First-principles data

Compound, Space group, Method, Result
ZnTlKF6, No. 163, r2SCAN, nearest neighbours (Zn–F) 2.04 Å; nearest neighbours (Tl–F) 2.18 Å; nearest neighbours (K–F) 2.67 Å
Mg4Pd2PtAg, R-3m, r2SCAN, nearest neighbours (Mg–Pt) 2.69 Å; nearest neighbours (Mg–Pd) 2.72 Å; nearest neighbours (Mg–Ag) 2.78 Å
Sc6CoBr10, No. 2, r²SCAN+rVV10, nearest neighbours (Co–Sc) 2.33 Å; nearest neighbours (Sc–Br) 2.61 Å
Zn3RhHf4, No. 123, r2SCAN, nearest neighbours (Hf–Rh) 2.81 Å; nearest neighbours (Hf–Zn) 2.84 Å
Zn3CaBa2Ge4, No. 115, r2SCAN, nearest neighbours (Zn–Ge) 2.55 Å; nearest neighbours (Ca–Ge) 2.86 Å; nearest neighbours (Ba–Zn) 3.49 Å
Au2Mg2Ba7, No. 65, r2SCAN, nearest neighbours (Mg–Mg) 3.04 Å; nearest neighbours (Ba–Au) 3.23 Å
K2TeO3 (potassium tellurite), No. 147, r2SCAN, nearest neighbours (Te–O) 1.86 Å; nearest neighbours (K–O) 2.71 Å
C2H3CuO2, P21/m, r²SCAN+rVV10, nearest neighbours (H–C) 1.09 Å; nearest neighbours (C–O) 1.26 Å; nearest neighbours (Cu–O) 1.87 Å
ZnSrGe3, No. 107, r2SCAN, nearest neighbours (Zn–Ge) 2.51 Å; nearest neighbours (Sr–Ge) 3.38 Å
Ga3Mg4, No. 176, r2SCAN, nearest neighbours (Mg–Ga) 2.84 Å
SnRh4La2Sb3, No. 115, r2SCAN, nearest neighbours (Rh–Sb) 2.58 Å; nearest neighbours (Rh–Sn) 2.63 Å; nearest neighbours (La–Sb) 3.43 Å
CuGdPbSe3, No. 63, r²SCAN+rVV10, nearest neighbours (Cu–Se) 2.44 Å; nearest neighbours (Gd–Se) 2.86 Å; nearest neighbours (Pb–Se) 3.11 Å
ScIrGa2, Cmcm, r2SCAN, nearest neighbours (Ir–Ga) 2.54 Å; nearest neighbours (Sc–Ir) 2.75 Å
In4NiYb, No. 63, r2SCAN, nearest neighbours (Ni–In) 2.56 Å; nearest neighbours (In–In) 2.95 Å; nearest neighbours (Yb–In) 3.24 Å
Zn4PdLa2Si3, No. 115, r2SCAN, nearest neighbours (Zn–Si) 2.45 Å; nearest neighbours (Pd–Zn) 2.51 Å; nearest neighbours (La–Si) 3.22 Å
Pa2Ac3N5S2, No. 139, r2SCAN, nearest neighbours (Pa–N) 2.22 Å; nearest neighbours (Ac–N) 2.85 Å; nearest neighbours (Pa–S) 2.87 Å
Np2URb2S6, No. 12, r²SCAN+rVV10, nearest neighbours (U–S) 2.70 Å; nearest neighbours (Np–S) 2.79 Å; nearest neighbours (Rb–S) 3.35 Å
NpKO3, No. 62, r²SCAN+U, nearest neighbours (Np–O) 2.01 Å; nearest neighbours (K–O) 2.91 Å
AlMnLi4O6, No. 5, r²SCAN+U, nearest neighbours (Mn–O) 1.88 Å; nearest neighbours (Al–O) 1.89 Å; nearest neighbours (Li–O) 1.99 Å
Al3In4ZnBa2, No. 115, r2SCAN, nearest neighbours (In–Al) 2.76 Å; nearest neighbours (Zn–In) 2.80 Å; nearest neighbours (Ba–In) 3.63 Å
BiBa6Se2I3, No. 12, r²SCAN+rVV10, nearest neighbours (Ba–Se) 3.27 Å; nearest neighbours (Ba–Bi) 3.39 Å; nearest neighbours (Ba–I) 3.52 Å
ScHgRbF6, No. 149, r2SCAN, nearest neighbours (Sc–F) 2.03 Å; nearest neighbours (Hg–F) 2.31 Å; nearest neighbours (Rb–F) 2.84 Å
C26H28CoF2N4O10, No. 2, r²SCAN+rVV10, nearest neighbours (C–C) 1.38 Å; nearest neighbours (Co–O) 2.05 Å
Ta2La2O5Se2, No. 139, r2SCAN, nearest neighbours (Ta–O) 1.89 Å; nearest neighbours (La–O) 2.59 Å; nearest neighbours (Ta–Se) 2.82 Å